Calculated properties

We ran DFT-r2SCAN on tetragonal Cu₂NiBS₄ in I4̄ and found that its density of states at the Fermi level is 0.20 per eV per atom.